SrScAs (P4/nmm, No. 129) by PBEsol (remark: without LO-TO splitting) → ω_max(Γ) 284 cm^-1
ZrSSe (P21/m, No. 11), -1.5% (100) biaxial strain by optPBE-vdW → energy relative to the unstrained structure 5.064 meV per atom, average in-plane normal stress (+ tensile, − compressive) -2.113 GPa
half-Heusler TiPtGe (F-43m), -0.8% biaxial strain in the (001) plane by PET-OMat-S (machine-learned potential) → energy relative to the unstrained structure 1.218 meV per atom, average in-plane normal stress (+ tensile, − compressive) -1.346 GPa
Rb2PbCd2Se4 (C2/m), +3% uniaxial strain along [010] by rVV10 → calculated band gap 1.0 eV
Be2Hg2ZnS5 (I-4m2) by PBEsol → volume per atom 19 Å³/atom
Rh10ZnCd (I4/mmm, No. 139) by HSE06 → calculated band gap 0.0 eV
ZrAgAl (P-6m2, No. 187), +0.75% uniaxial deformation along [0001] by MACE-MPA-0 (machine-learned potential) → volume per atom 19 Å³/atom
K2TlInCl8 (I-4), at 2 GPa by PET-OMAD-S (machine-learned potential) → volume per atom 27 Å³/atom
ScCd2 (P6/mmm) by PET-MAD-S 1.6 (machine-learned potential) → volume per atom 21 Å³/atom
GaAlSe2 (P-6m2, No. 187) by vdW-DF2 → volume per atom 28 Å³/atom
TaNi2Cu (Pmmm, No. 47), with the lattice vectors of TaPt2Cu by LDA → D(E) averaged from about 0.2 eV below to about 0.2 eV above E_F 0.877 states/eV per atom, average Fermi velocity 3.181 10⁵ m/s
In2Ga2AsP3 (R3m), at 0.5 GPa by SOGGA → volume per atom 23 Å³/atom